DFT results

crystal & symmetry & functional & result \\
\hline
SmCuCd & P-62m & DFT-r2SCAN & 5d-projected local density of states at the Fermi level per eV per samarium atom 1.25; 3d-projected local density of states at the Fermi level per eV per copper atom 0.089; 4d-projected local density of states at the Fermi level per eV per cadmium atom 0.011 \\
rhombohedral La8NTe3S3 & R-3m, #166 & r2SCAN+rVV10 & N(EF) including spin-orbit coupling 0.33 per eV per atom \\